Computed values

When NiRh7 [Fm-3m] is calculated with r²SCAN, the elastic stiffness constant C11 is 409 GPa, the elastic stiffness constant C12 is 196 GPa and the elastic stiffness constant C44 is 185 GPa.

When CaAu2In3 [Pmc21] is calculated with r²SCAN, the elastic stiffness constant C44 is 15.4 GPa and the elastic stiffness constant C55 is 24.6 GPa.

When Sc3BBi [Pm-3m] is calculated with r²SCAN, the elastic stiffness constant C11 is 190 GPa, the elastic stiffness constant C12 is 28.8 GPa and the elastic stiffness constant C44 is 59.4 GPa.

We ran r²SCAN on SrY4Ag5 [P4/mmm] and found that its elastic stiffness constant C11 is 89.0 GPa, its elastic stiffness constant C12 is 46.7 GPa, its elastic stiffness constant C13 is 45.6 GPa, its elastic stiffness constant C33 is 93.5 GPa, its elastic stiffness constant C44 is 26.8 GPa and its elastic stiffness constant C66 is 31.4 GPa.

We ran r2SCAN+rVV10 on NiSc7Br12 [R-3] and found that its elastic stiffness constant C15 is -0.7 GPa.

When BaCaCoO4 [P21/m] is calculated with r2SCAN+U, the elastic stiffness constant C11 is 121 GPa, the elastic stiffness constant C12 is 26.7 GPa, the elastic stiffness constant C13 is 56.3 GPa, the elastic stiffness constant C22 is 78.9 GPa, the elastic stiffness constant C23 is 36.0 GPa and the elastic stiffness constant C33 is 162 GPa.

When kotoite-type cobalt orthoborate is calculated with r2SCAN+U, the elastic stiffness constant C44 is 43.0 GPa, the elastic stiffness constant C55 is 66.4 GPa and the elastic stiffness constant C66 is 55.0 GPa.

When Bi2CoSbO8 [Cmmm] is calculated with r2SCAN+U, the elastic stiffness constant C11 is 300 GPa, the elastic stiffness constant C12 is 15.3 GPa, the elastic stiffness constant C13 is 153 GPa, the elastic stiffness constant C22 is 360 GPa, the elastic stiffness constant C23 is 88.7 GPa and the elastic stiffness constant C33 is 313 GPa.

When Y4GeBiSe2 [P2/m] is calculated with r2SCAN+rVV10, the elastic stiffness constant C46 is 18.6 GPa.

When WPd2Pt3 [Cmmm] is calculated with r²SCAN, the elastic stiffness constant C44 is 111 GPa, the elastic stiffness constant C55 is 129 GPa and the elastic stiffness constant C66 is 122 GPa.

When MnFeAs4 [P2/m] is calculated with r²SCAN, the elastic stiffness constant C44 is 61.1 GPa, the elastic stiffness constant C55 is 108 GPa, the elastic stiffness constant C66 is 108 GPa, the elastic stiffness constant C15 is 12.1 GPa, the elastic stiffness constant C25 is 3.6 GPa and the elastic stiffness constant C35 is -10.5 GPa.

When SrCo3P2 [C2/m] is calculated with r²SCAN, the elastic stiffness constant C44 is 73.4 GPa, the elastic stiffness constant C55 is 65.9 GPa, the elastic stiffness constant C66 is 77.2 GPa, the elastic stiffness constant C15 is -14.4 GPa, the elastic stiffness constant C25 is 9.8 GPa and the elastic stiffness constant C35 is 26.3 GPa.